Simulation summary

Formula, Symmetry, Case, Method, Remark, Result
(100) Ga2AlNP2 surface, "I-4m2, No. 119", 5.5 Å slab, r2SCAN, -, E_vac − E_VBM 5.3 eV
HfNb3Mo2N6, "P3m1, No. 156", -, r2SCAN-L, -, DOS within ~0.4 eV of EF 0.403 states/eV per atom
(001) 3C-SrIrO3 surface, -, 11.0 Å slab, r2SCAN, doubtful: the gap is so narrow that the bands may be crossed or inverted, calculated Eg^dir 0.104 eV
Pd2TeSe6, "P-31m, No. 162", "lead-on-palladium substitution, 1 out of 6", r2SCAN+SOC, -, DOS within ~0.4 eV of EF 0.403 states/eV per atom
ordered PtS0.75Te1.25, "P3m1, No. 156", "bromine-on-tellurium substitution (site 2 of 5), 1 out of 20", r2SCAN+D3(BJ), -, a 3.871 Å; unit-cell parameter c 20.58 Å; avg. dopant–NN distance (3 neighbors) 2.753 Å; ΔV_atom/V_atom 0.059 %
wolframite-type ZnWO4, -, "iron-on-tungsten substitution, 1 out of 4", r2SCAN, -, a 4.628 Å; lattice constant b 5.637 Å; unit-cell parameter c 4.887 Å; avg. dopant–NN distance (6 neighbors) 1.860 Å; ΔV_atom/V_atom -3.040 %
Ga2AlAsTe3, Cm, "(010) surface, 8.2 Å film", HSE03, -, electron affinity 4.0 eV
(010) Cs2AgVS4 surface, "Fddd, No. 70", 10.5 Å slab, LDA, -, calculated energy gap 0.5 eV
Ti3Ta3GeSi2, P-62m, -, PET-MAD-S 1.6 (machine-learned potential), -, bulk modulus B0 161 GPa
In6AlSb7, P1, "Mg substituting for In (site 3 of 3), 1 in 12", PBEsol, -, a 6.451 Å; lattice constant b 7.920 Å; unit-cell parameter c 10.19 Å; avg. dopant–NN distance (4 neighbors) 2.785 Å; ΔV_atom/V_atom -0.788 %
CrRh3, P-6m2, "(11-20) surface, 6.6 Å film", PBEsol, -, net magnetization 0.1 Bohr magnetons per atom
CaLaIrCu, "Amm2, No. 38", -, PBEsol, -, bulk modulus B0 67 GPa